DFT results

Compound  Space group  Case  Functional  Remark  Result
Ti2GaC MAX phase  -  Pb-for-Ti substitution, 1-in-16 replacement  r2SCAN  -  average DOS within approximately ±0.4 eV of the Fermi level 0.352 states/eV per atom
(010)-oriented InAl3As3Sb surface  Cm  thickness t = 10.4 Å  LDA  -  computed E_g (direct) 1.094 eV
CoPdNi2Te6  R3  -  PBEsol+DMFT  -  largest paramagnetic-state d-shell local moment at long times 0.149 μ_B; largest instantaneous d-shell magnetic moment 1.354 μ_B
(11-20)-oriented PbRuTeO6 surface  P312  thickness t = 5.3 Å  PBEsol  -  IP 5.72 eV
Sn2Mo2S7Te  Cm  W-for-Mo substitution, 1-in-6 replacement  HSE06  -  substitution energy 0.10 eV
TaRh3  P63/mmc  -  HSE06  -  average DOS within approximately ±0.4 eV of the Fermi level 0.525 states/eV per atom
LuPO4  I41/a  (001) surface, 8.2 Å film  r2SCAN+rVV10  -  EA 2.00 eV
(100)-oriented ZrPt2Si2 surface  P4/nmm  thickness t = 7.8 Å  PET-OMat-S (machine-learned potential)  -  surface energy per unit area 1.53 J m-2
(010)-oriented MgSc5Se6 surface  C2/m  thickness t = 17.2 Å  PBEsol  -  average DOS within approximately ±0.2 eV of the Fermi level 0.553 states/eV per atom
titanium disulfide  I41/amd  Fe-for-Ti substitution, 1-in-8 replacement  r2SCAN  -  substitution energy 3.94 eV
SrHN  I4mm  (100) surface, 9.4 Å film  HSE12  -  EA 1.18 eV
WVS2Se2  Pm  neutral S self-interstitial, periodic cell with 24 atoms  r2SCAN  -  average DOS within approximately ±0.4 eV of the Fermi level 0.243 states/eV per atom; spin polarization around the Fermi energy -27.93 %; M_tot per cell 3.605 μ_B; maximum local spin moment 0.953 μ_B
Ni2Si  Pmmn  (010) surface, 5.6 Å film  r2SCAN+rVV10  -  surface energy per unit area 2.36 J m-2
(100)-oriented SrIr2SnSb surface  P4/nmm  thickness t = 8.8 Å  HSE12s  -  average DOS within approximately ±0.2 eV of the Fermi level 0.427 states/eV per atom
CoNi4Cu3  P3m1  -  AM05  doubtful: it includes the strain energy of another functional's geometry  ΔE_f 0.04 eV atom⁻¹
SrCa5Ag6  P2/m  -  HSE06  -  average DOS within approximately ±0.4 eV of the Fermi level 0.590 states/eV per atom